Simulation summary

crystal, symmetry, case, method, vacuum work function [eV]
intermetallic Y3Ru2Zn, P4/mmm, "(110) surface plane, film thickness 7.2 Å", DFT-HSE06, 3.68